{"compound": "yttrium indium selenide (YInSe3)", "space_group": "#161", "method": "DFT-r2SCAN", "mean clamped-ion dielectric constant": 8.358, "n_avg (long-wavelength limit, mean over directions)": 2.891}
{"compound": "Nb2Pd3", "space_group": "Immm", "system": "+3% uniaxial strain along [010], other dimensions held", "method": "DFT-PBEsol", "DOS near EF (about ±0.2 eV) [states/eV per atom]": 0.734, "strain energy per atom [meV atom⁻¹]": 13.15, "uniaxial stress (+ tensile, − compressive) [GPa]": 8.742}
{"compound": "CdLaZnIn2 intermetallic", "space_group": "#107", "method": "vdW-DF3-opt1", "cell volume per atom [Å³/atom]": 23.6}
{"compound": "cesium rubidium gold arsenide (Cs3RbAu2As2)", "space_group": "#6", "method": "DFT-r2SCAN", "directional harmonic mean hole mass ⟨1/mh*⟩⁻¹ [m_0]": 1.164}